crystal; space group; functional; shear modulus [GPa]; Young's modulus of elasticity [GPa]
TaSbO4F2; P-1; r²SCAN; 62; 124